Simulation summary

Within PBE, HfTiMo2CN3 (#156) ([1-100] axis strained by +3.6%, remaining dimensions unchanged) is found to have an average distance from each atom to its closest neighbor of 2.206 angstrom, a shortest Ti–neighbor distance in the first coordination shell of 2.181 angstrom and a largest Ti–ligand distance in the first coordination shell of 2.221 angstrom.
Within PBEsol, indium niobate (InNbO4) (#65) ((001) biaxial strain, ε_∥ = +2%, ε_⊥ = 0) is found to have an average distance from each atom to its closest neighbor of 2.023 angstrom, a shortest Nb–neighbor distance in the first coordination shell of 1.984 angstrom and a largest Nb–ligand distance in the first coordination shell of 2.019 angstrom.
MgScAlO4 (#160) ((0001) biaxial strain, ε_∥ = +1.5%, ε_⊥ = 0) was studied in PBE, where its average distance from each atom to its closest neighbor equals 1.959 angstrom, its shortest Al–neighbor distance in the first coordination shell equals 1.867 angstrom and its largest Al–ligand distance in the first coordination shell equals 1.916 angstrom.
ReSeTe (#187) (constrained to the WSeTe lattice) was studied in rev-vdW-DF2, where its average distance from each atom to its closest neighbor equals 2.625 angstrom and its average nearest-neighbor distance at the 6-coordinate Re site equals 2.625 angstrom.
scandium niobate (ScNbO4) (#65) (+6.75% [001]/[100] shear strain) was studied in PBE, where its average distance from each atom to its closest neighbor equals 2.001 angstrom, its shortest Sc–neighbor distance in the first coordination shell equals 2.041 angstrom and its largest Sc–ligand distance in the first coordination shell equals 2.168 angstrom.
A freestanding sheet of ordered W0.5Mo0.5Se2 (isotropic in-plane strain of +1%) was studied in PBEsol, where its average distance from each atom to its closest neighbor equals 2.524 angstrom, its thickness between the outermost atoms equals 3.314 angstrom, its shortest W–neighbor distance in the first coordination shell equals 2.523 angstrom and its largest W–ligand distance in the first coordination shell equals 2.528 angstrom.
Within PBEsol, In4GaAlP6 (#8) (+1.12% [001]/[010] shear strain) is found to have an average distance from each atom to its closest neighbor of 2.459 angstrom, a shortest Ga–neighbor distance in the first coordination shell of 2.393 angstrom and a largest Ga–ligand distance in the first coordination shell of 2.398 angstrom.
Within PBE, WTiO4 (#31) (+3.6% [010]/[001] shear strain) is found to have an average distance from each atom to its closest neighbor of 1.945 angstrom, a shortest O–neighbor distance in the first coordination shell of 1.890 angstrom and a largest O–ligand distance in the first coordination shell of 2.198 angstrom.